Calculated properties

Within HSE06, O on N's site next to a vacancy of Si in Si2N2O (Cmc21) (charge 0, spin 1/2, about C1 symmetry, nucleus: O with 2 Si at 1.62 to 1.64 Å, 3.56 Å from the atom with the most spin) is found to have a principal ¹⁷O hyperfine value (smallest in size) of -14.9 MHz, a principal ¹⁷O hyperfine value (middle in size) of -14.9 MHz, a principal ¹⁷O hyperfine value (largest in size) of -22.9 MHz and a core-polarization part of the isotropic ¹⁷O hyperfine coupling of 1.68 MHz.

The point defect P_Si in hafnon (HfSiO4) (charge 0, spin 1/2, about C2 symmetry, nucleus: O with 1 Si at 1.63 Å and 2 Hf at 2.12 to 2.26 Å, 3.31 Å from the atom with the most spin, mean of 2 alike) was studied in HSE06 (remark: this charge is never the stable one), where its principal ¹⁷O hyperfine value (smallest in size) equals -5.68 MHz, its principal ¹⁷O hyperfine value (middle in size) equals -5.80 MHz, its principal ¹⁷O hyperfine value (largest in size) equals -8.65 MHz and its core-polarization part of the isotropic ¹⁷O hyperfine coupling equals 0.43 MHz.

The point defect Fe_In in bixbyite In2O3 (charge 0, spin 5/2, on the In site with 6 O at a mean 2.19 Å, about C2 symmetry, nucleus: O with 3 In at 2.12 to 2.19 Å and 1 Fe at 2.16 Å, 2.16 Å from the atom with the most spin, mean of 2 alike) was studied in HSE06, where its principal ¹⁷O hyperfine value (smallest in size) equals -3.94 MHz, its principal ¹⁷O hyperfine value (middle in size) equals -4.40 MHz, its principal ¹⁷O hyperfine value (largest in size) equals -13.3 MHz and its core-polarization part of the isotropic ¹⁷O hyperfine coupling equals 2.20 MHz.

A nearest-neighbor H_i–C_O pair in monoclinic HfO2 (charge 0, spin 1/2, on the O site with 3 Hf at a mean 2.08 Å, about C1 symmetry, nucleus: O with 4 Hf at 2.16 to 2.28 Å, 2.88 Å from the atom with the most spin) was studied in HSE06 (remark: this charge is never the stable one), where its principal ¹⁷O hyperfine value (smallest in size) equals -6.95 MHz, its principal ¹⁷O hyperfine value (middle in size) equals -7.04 MHz, its principal ¹⁷O hyperfine value (largest in size) equals -17.1 MHz and its core-polarization part of the isotropic ¹⁷O hyperfine coupling equals 2.44 MHz.

Within HSE06, the point defect F_O in α-Al2O3 (#167) (charge 0, spin 1/2, about C2 symmetry, nucleus: O with 4 Al at 1.82 to 2.03 Å, 1.99 Å from the atom with the most spin, mean of 2 alike) (remark: this charge is never the stable one) is found to have a principal ¹⁷O hyperfine value (smallest in size) of -146 MHz, a principal ¹⁷O hyperfine value (middle in size) of -146 MHz, a principal ¹⁷O hyperfine value (largest in size) of -176 MHz and a core-polarization part of the isotropic ¹⁷O hyperfine coupling of 5.21 MHz.

Within HSE06, Fe on Ga's site next to interstitial H in β-Ga2O3 (C2/m) (charge +1, spin 5/2, on the Ga site with 6 O at a mean 2.00 Å, about Cs symmetry, nucleus: O with 2 Ga at 1.84 to 1.96 Å and 1 Fe at 1.92 Å, 1.92 Å from the atom with the most spin, mean of 2 alike) is found to have a principal ¹⁷O hyperfine value (smallest in size) of -9.37 MHz, a principal ¹⁷O hyperfine value (middle in size) of -13.6 MHz, a principal ¹⁷O hyperfine value (largest in size) of -18.0 MHz and a core-polarization part of the isotropic ¹⁷O hyperfine coupling of 4.18 MHz.

A nearest-neighbor H_i–H_i pair in periclase (MgO) (charge -1, spin 1/2, about D2h symmetry, nucleus: O with 4 Mg at 1.90 to 2.04 Å and 2 H at 2.02 Å, 2.02 Å from the atom with the most spin, mean of 2 alike) was studied in HSE06 (remark: this charge is never the stable one), where its principal ¹⁷O hyperfine value (smallest in size) equals -7.80 MHz, its principal ¹⁷O hyperfine value (middle in size) equals 10.9 MHz, its principal ¹⁷O hyperfine value (largest in size) equals 11.1 MHz and its core-polarization part of the isotropic ¹⁷O hyperfine coupling equals 4.64 MHz.

The point defect C_i in quartz (SiO2) (#154) (charge +1, spin 1/2, about C1 symmetry, nucleus: O with 1 C at 1.17 Å, part of the defect and with the most spin) was studied in HSE06 (remark: a lower, rearranged state exists), where its principal ¹⁷O hyperfine value (smallest in size) equals 44.0 MHz, its principal ¹⁷O hyperfine value (middle in size) equals 54.6 MHz, its principal ¹⁷O hyperfine value (largest in size) equals -186 MHz and its core-polarization part of the isotropic ¹⁷O hyperfine coupling equals 69.1 MHz.